With r2SCAN+D3(BJ)-ATM, we obtain for an Au atom occupying a Pd lattice site in Ta$_3$Pd in #223 (1/8 substitution) a ΔE$_{sub}$ of 0.44 eV.
Calculations on Mg substituting for Ge in Hf2Ge in I4/mcm (1 in 8) with GGA-PBEsol yield a ΔE$_{sub}$ of 3.25 eV.
With PET-OMat-S (machine-learned potential), we obtain for a Zn atom occupying a Zr lattice site in Zr$_3$O in #182 (1/18 substitution) a ΔE$_{sub}$ of 0.88 eV.
Calculations on a Se atom occupying a N lattice site (site 2 of 8) in HfW$_3$Mo$_4$N$_8$ in #6 (1/16 substitution) with r²SCAN yield a ΔE$_{sub}$ of 3.83 eV.
With r²SCAN, we obtain for a P atom occupying a Se lattice site (site 1 of 3) in Nb$_2$W$_2$S$_5$Se$_3$ in #1 (1/6 substitution) (remark: doubtful: it includes the strain energy of another functional's geometry) a ΔE$_{sub}$ of 1.37 eV.
With r2SCAN+SOC, we obtain for a Na atom occupying a Ti lattice site in Ti$_2$Ag in #139 (1/18 substitution) (remark: doubtful: it includes the strain energy of another functional's geometry) a ΔE$_{sub}$ of 2.25 eV.
Calculations on an I atom occupying a Te lattice site (site 1 of 2) in Sc$_4$AsTe$_3$ in #139 (1/12 substitution) with r2SCAN+SOC (remark: doubtful: it includes the strain energy of another functional's geometry) yield a ΔE$_{sub}$ of 1.19 eV.
With MS-B86bl, we obtain for a Cu atom occupying an Au lattice site (site 2 of 3) in Au$_6$Si in #123 (1/24 substitution) (remark: doubtful: it includes the strain energy of another functional's geometry) a ΔE$_{sub}$ of -0.12 eV.
Calculations on a H atom occupying an O lattice site (2-fold site) in In$_2$Ti$_2$O$_7$ in #12 (1/21 substitution) with GGA-PBEsol yield a ΔE$_{sub}$ of 5.11 eV.
Calculations on an As atom occupying a Se lattice site in chalcopyrite CuGaSe$_2$ (1/16 substitution) with HSE (remark: doubtful: it includes the strain energy of another functional's geometry) yield a ΔE$_{sub}$ of 1.66 eV.
Calculations on Ga substituting for Hg in Mg2CdHgSe4 in I-42m (1 in 4) with r²SCAN yield a ΔE$_{sub}$ of 0.17 eV.
With r²SCAN, we obtain for P substituting for O in IrO2 in Pa-3 (1 in 16) a ΔE$_{sub}$ of 1.82 eV.
Calculations on a Bi atom occupying a Sn lattice site in AuSnAs in #156 (1/9 substitution) with GGA-PBEsol yield a ΔE$_{sub}$ of 0.27 eV.
Calculations on a Bi atom occupying a Sn lattice site (site 3 of 3) in NbSn$_3$S$_7$Se in #156 (1/9 substitution) with PET-OMAD-S (machine-learned potential) (remark: doubtful: it includes the strain energy of another functional's geometry) yield a ΔE$_{sub}$ of 1.38 eV.
Calculations on a Ge atom occupying a Si lattice site (5-fold site) in La$_2$VIr$_4$Si$_3$ in #115 (1/9 substitution) with PET-OMat-S (machine-learned potential) yield a ΔE$_{sub}$ of 0.65 eV.
With SevenNet-0 (machine-learned potential), we obtain for a Si atom occupying a C lattice site in Sr$_2$IrAuC in #123 (1/6 substitution) a ΔE$_{sub}$ of 1.33 eV.
With GGA-PBEsol, we obtain for a Re atom occupying a Ti lattice site in columbite TiO$_2$ (1/8 substitution) a ΔE$_{sub}$ of 5.75 eV.
With r²SCAN, we obtain for a Sn atom occupying a Si lattice site in SrPt$_3$Si$_2$ in #191 (1/12 substitution) a ΔE$_{sub}$ of 0.66 eV.
With GGA-PBEsol, we obtain for a K atom occupying a Ba lattice site (site 1 of 3) in Ba$_5$Sb$_4$ in #14 (1/20 substitution) a ΔE$_{sub}$ of 1.25 eV.
Calculations on Ge substituting for P in AgZrPO5 in C2/c (1 in 4) with AM05 (remark: doubtful: it includes the strain energy of another functional's geometry) yield a ΔE$_{sub}$ of 3.88 eV.
Calculations on an Ag atom occupying a Pd lattice site in HfPdCu in #129 (1/8 substitution) with optB88-vdW (remark: doubtful: it includes the strain energy of another functional's geometry) yield a ΔE$_{sub}$ of 1.42 eV.
With GGA-PBEsol, we obtain for a P atom occupying a C lattice site (site 3 of 3) in Hf$_3$Zr$_2$C$_3$N$_2$ in #8 (1/9 substitution) a ΔE$_{sub}$ of 0.84 eV.
With r2SCAN+rVV10, we obtain for a Mn atom occupying an Al lattice site in D03 Cu$_3$Al (1/8 substitution) (remark: doubtful) a ΔE$_{sub}$ of 0.76 eV.
Calculations on an Y atom occupying an In lattice site in Bi2Te3-type In$_2$Te$_3$ (1/14 substitution) with HSE (remark: doubtful: it includes the strain energy of another functional's geometry) yield a ΔE$_{sub}$ of -3.67 eV.
With r²SCAN, we obtain for a C atom occupying a B lattice site in LuFe$_4$B in #191 (1/6 substitution) a ΔE$_{sub}$ of 0.78 eV.
Calculations on a Hf atom occupying a Cd lattice site in Cd$_2$GeAs$_4$ in #62 (1/8 substitution) with GGA-PBEsol (remark: doubtful) yield a ΔE$_{sub}$ of -0.11 eV.
Calculations on a P atom occupying a S lattice site in Pb$_7$S$_2$Se$_5$ in #12 (1/6 substitution) with PET-MAD-S 1.6 (machine-learned potential) yield a ΔE$_{sub}$ of 1.42 eV.
Calculations on Na substituting for Si in orthorhombic PtSi in Pnma (1 in 16) with GGA-PBEsol yield a ΔE$_{sub}$ of 0.88 eV.
Calculations on an As atom occupying a N lattice site in Ba$_3$ZnN$_2$O in #123 (1/8 substitution) with GGA-PBEsol yield a ΔE$_{sub}$ of 0.06 eV.
Calculations on a Zr atom occupying a Zn lattice site in stannite Cu$_2$ZnSnS$_4$ (1/4 substitution) with HSE (remark: doubtful: it includes the strain energy of another functional's geometry) yield a ΔE$_{sub}$ of -0.09 eV.
Calculations on a Cd atom occupying a Sn lattice site in Ti$_5$Sn$_3$ in #193 (1/12 substitution) with BEEF-vdW (remark: doubtful: it includes the strain energy of another functional's geometry) yield a ΔE$_{sub}$ of 1.42 eV.
With LDA, we obtain for Mg substituting for Mo in γ-MoC in P-6m2 (1 in 18) (remark: doubtful: it includes the strain energy of another functional's geometry) a ΔE$_{sub}$ of 3.65 eV.